- ordered In0.75Ga1.25O3 (space group Ia-3d), Al at an interstitial site: the study of a defect (r2SCAN, against HSE06's band edges) E_form (mid-gap Fermi level, growth conditions favoring the defect) -1.36 eV, formation energy of the interstitial with the Fermi level at midgap, referenced to the pure element -5.00 eV